{"formula": "Li14N6O3P2", "sg": "P-3", "xc": "r²SCAN", "rms displacement along one axis at 0 K (Li) [Å]": 0.079, "rms displacement along one axis at 0 K (P) [Å]": 0.039, "rms displacement along one axis at 0 K (O) [Å]": 0.056, "rms displacement along one axis at 0 K (N) [Å]": 0.053}
{"formula": "Ba3Hf2O9Zr", "sg": "P-3m1", "xc": "r²SCAN", "rms displacement along one axis at 0 K (Ba) [Å]": 0.037, "rms displacement along one axis at 0 K (Hf) [Å]": 0.026, "rms displacement along one axis at 0 K (Zr) [Å]": 0.031, "rms displacement along one axis at 0 K (O) [Å]": 0.062}
{"formula": "Ni2Mo3O8", "sg": "P63mc", "xc": "r²SCAN+U", "rms displacement along one axis at 0 K (Ni) [Å]": 0.040, "rms displacement along one axis at 0 K (Mo) [Å]": 0.030, "rms displacement along one axis at 0 K (O) [Å]": 0.051}
{"formula": "Ag6F12Ir", "sg": "R-3", "xc": "r²SCAN", "rms displacement along one axis at 0 K (Ag) [Å]": 0.047, "rms displacement along one axis at 0 K (Ir) [Å]": 0.035, "rms displacement along one axis at 0 K (F) [Å]": 0.075}
{"formula": "SrAl4", "sg": "I4/mmm", "xc": "r²SCAN", "rms displacement along one axis at 0 K (Sr) [Å]": 0.045, "rms displacement along one axis at 0 K (Al) [Å]": 0.057}
{"formula": "SnTe4Y2", "sg": "C2/m", "xc": "r²SCAN+rVV10", "rms displacement along one axis at 0 K (Y) [Å]": 0.044, "rms displacement along one axis at 0 K (Sn) [Å]": 0.048, "rms displacement along one axis at 0 K (Te) [Å]": 0.041}
{"formula": "FeSiP3O11", "sg": "R-3c", "xc": "r²SCAN+U", "rms displacement along one axis at 0 K (Fe) [Å]": 0.040, "rms displacement along one axis at 0 K (Si) [Å]": 0.042, "rms displacement along one axis at 0 K (P) [Å]": 0.041, "rms displacement along one axis at 0 K (O) [Å]": 0.059}
{"formula": "Nb2O4Sr", "sg": "Pbcm", "xc": "r²SCAN", "rms displacement along one axis at 0 K (Sr) [Å]": 0.038, "rms displacement along one axis at 0 K (Nb) [Å]": 0.028, "rms displacement along one axis at 0 K (O) [Å]": 0.051}
{"formula": "G-phase Al16Co7Zr6", "xc": "r²SCAN", "rms displacement along one axis at 0 K (Zr) [Å]": 0.036, "rms displacement along one axis at 0 K (Co) [Å]": 0.040, "rms displacement along one axis at 0 K (Al) [Å]": 0.048}
{"formula": "calcium tellurite (CaTeO3)", "sg": "P21", "xc": "r²SCAN", "rms displacement along one axis at 0 K (Ca) [Å]": 0.050, "rms displacement along one axis at 0 K (Te) [Å]": 0.038, "rms displacement along one axis at 0 K (O) [Å]": 0.066}
{"formula": "WMoS4", "sg": "P-6m2", "xc": "r²SCAN+rVV10", "rms displacement along one axis at 0 K (W) [Å]": 0.027, "rms displacement along one axis at 0 K (Mo) [Å]": 0.031, "rms displacement along one axis at 0 K (S) [Å]": 0.044}
{"formula": "Ca3Pd", "sg": "Pnma", "xc": "r²SCAN", "rms displacement along one axis at 0 K (Ca) [Å]": 0.060, "rms displacement along one axis at 0 K (Pd) [Å]": 0.052}